Calculated properties

We ran r²SCAN on r²SCAN+rVV10 geometries on a surface Ta atom (bonded to 6 O; 3.8 Å below the adsorbate-free surface's top heavy atom) beside the adsorbed product of the step O-H* + O-Ta(NtBu)(NEt2)2* → (O)2Ta(NtBu)(NEt2)* + HNEt2 (earlier: Ta(NtBu)(NEt2)3 binds at O-H and loses NEt2 as HNEt2) on amorphous Ta2O5 with 4.7 OH groups/nm² (coverage 0.79 per nm²) (remark: one small patch, and a learned potential made the glass; the surface is metastable, as it has a lower form; the product may have lower forms) and found that its ground-state partial charge on Ta from Bader analysis is 2.92 e and its q_Bader(Ta) with the core hole (hole charge included) is 2.81 e.